Within r2SCAN+U, LaZnNiFeO6 (Cm) is found to have a resistivity times mean free path along worst axis of 540 ×10⁻¹⁶ Ω m² and a spin polarisation of current of 100 %.

hexagonal YCdIn (P6$_3$mc) was studied in r2SCAN, where its wavelength (dip in reflectance) equals 510 nm and its reflectance (dip in reflectance) equals 46 %.

monoclinic BaSnGeO$_5$ (C2/c) was studied in r2SCAN, where its hole mass (at 11° from [10−1]) equals 1.5 m_e, its hole mass (at 8° from [101]) equals 4.4 m_e and its hole mass (along b) equals 21 m_e.

NaTlV2Cl8 (R-3) was studied in r2SCAN+U+rVV10, where its net moment equals 0.3 μB/atom.

monoclinic Fe$_2$Ni$_5$Pt$_2$ (C2/m) was studied in r2SCAN, where its electrons per atom (filled shells, Fe 3d) equals 6.6, its band centre from the Fermi level (filled shells, Fe 3d) equals -3.39 eV, its electrons per atom (filled shells, Ni 3d) equals 8.8, its band centre from the Fermi level (filled shells, Ni 3d) equals -2.21 eV, its electrons per atom (filled shells, Pt 5d) equals 9.0 and its band centre from the Fermi level (filled shells, Pt 5d) equals -4.07 eV.

Within r2SCAN, tetragonal Y$_2$RhIn$_8$ (P4/mmm) (remark: metallic, and in good metals electrons carry most of the heat) is found to have a bulk over shear modulus of 2.01, a longitudinal sound speed of 3.90 km/s, a transverse sound speed of 2.14 km/s, a mean sound speed of 2.38 km/s, a Debye temperature of 248 K and a minimum lattice thermal conductivity of 0.56 W/(m K).

rhombohedral FeSc$_7$Cl$_{12}$ (R-3) was studied in r2SCAN shifted to the HSE06 gap, where its refractive index at 589 nm (across c) equals 2.86 and its refractive index at 589 nm (along c) equals 2.85.

Within r2SCAN, tetragonal Y$_2$MgSn$_2$ (P4/mbm) is found to have a colour CIELAB (L*) of 76, a colour CIELAB (a*) of 1, a colour CIELAB (b*) of 2 and a colour CIELAB (C*) of 2.

Within r2SCAN, orthorhombic Ca$_2$AgCoN$_2$ (Pmmm) is found to have a mean Bader basin volume (Ag) of 21.9 Å³, a mean Bader basin volume (Ca) of 13.0 Å³, a mean Bader basin volume (Co) of 19.0 Å³ and a mean Bader basin volume (N) of 14.9 Å³.

Within r2SCAN+U, orthorhombic Cr$_2$UTcO$_8$ (Cmmm) is found to have a mean Bader basin volume (Cr) of 7.7 Å³, a mean Bader basin volume (U) of 14.1 Å³, a mean Bader basin volume (Tc) of 10.4 Å³ and a mean Bader basin volume (O) of 11.8 Å³.

hexagonal Mg$_6$PdGa$_2$ (P-62m) was studied in r2SCAN, where its states at the Fermi level per eV per atom of its element (Pd 4d) equals 0.11, its states at the Fermi level per eV per atom of its element (Ga 4s) equals 0.045 and its states at the Fermi level per eV per atom of its element (Ga 4p) equals 0.72.

tetragonal PrGdOs$_2$P$_2$O$_2$ (P4mm) was studied in HSE06 (remark: 4f levels left out), where its calculated band gap equals 0.0 eV.